Computed values

DFT-HSE06 predicts that a (11-20)-oriented rhombohedral HKS surface (space group R3m, #160) (7.4 Å film) has a calculated E_gap of 3.95 eV.
HISS predicts that a (100)-oriented tetragonal Br5Cs2FRe surface (space group I4mm, #107) (7.5 Å film) (remark: not the ground state) has a calculated E_gap of 3.74 eV.